| compound | system | functional | remark | defect-induced initial-state As 3d CLS of a single atom at 0.0 Å from the centre of the defect [eV] | defect-induced initial-state Al 2p CLS of a single atom at 2.5 Å from the centre of the defect [eV] | defect-induced initial-state Ga 2p CLS of a single atom at 2.5 Å from the centre of the defect [eV] | defect-induced initial-state As 3d CLS of a single atom at 2.5 Å from the centre of the defect [eV] | defect-induced initial-state In 3d CLS of a single atom at 2.7 Å from the centre of the defect [eV] | defect-induced initial-state O 1s CLS of a single atom at 3.2 Å from the centre of the defect [eV] |
|---|---|---|---|---|---|---|---|---|---|
| Al2O3 on As-terminated In0.5Ga0.5As(001) | As dangling bond (backed by one Al, one Ga and one In) (charge +1; 1.1 Å into the In0.5Ga0.5As from the interface; nearest its centre are As at 0.0 Å, Al at 2.5 Å and Ga at 2.5 Å) in a stack | PBEsol on HSE06 geometries | atoms' shifts narrowly missed their lab check; one small model of the interface; the alloy is an ordered stand-in | 0.73 | 0.32 | 0.22 | 1.10 | 0.21 | 0.25 |